At the PBEsol on r2SCAN geometries level, the model's 3 Ti atoms bonded to three N and three O in the electrode in a stack of monoclinic HfO2(001) between TiN(111) electrodes (remark: atoms' shifts narrowly missed their lab check; one small model of the interface) shows a mean Ti 2p XPS binding-energy shift (initial-state approximation, referenced to the mean line position inside the electrode) of 0.01 eV, a minimum initial-state ΔEB(Ti 2p) relative to the mean EB inside the electrode of -0.03 eV and a highest titanium 2p core-level binding-energy shift (initial state) from the average over the interior of the electrode of 0.03 eV.